[r2SCAN with HSE06 band edges + a polaron self-interaction correction] magnesium aluminate spinel (space group Fd-3m), calcium dopant on an aluminum site (CaAl) (remark: the host's gap may be too narrow; this method missed its lab check): transition level above valence band (0/-1) = 1.69 eV, transition level below conduction band (0/-1) = 5.50 eV